First-principles data

According to LAK on r²SCAN geometries, an O atom (bonded to 1 Ga and 3 Zn; 3.20 Å from the defect) at an O vacancy holding one H (charge -1; as H on metal; the missing O was bonded to 1 In and 2 Zn; nearest metals In at 1.7 Å, Zn at 1.8 Å, Zn at 1.9 Å, Zn at 2.5 Å and Zn at 3.2 Å) in low-density amorphous InGaZnO4 (5.24 g/cm³) (remark: such values missed their lab check; a learned potential made the glass; metals trap two of the electrons, and in HSE06 such forms are almost never as stable as charge +1) has a ¹⁷O C_Q of -2.62 MHz.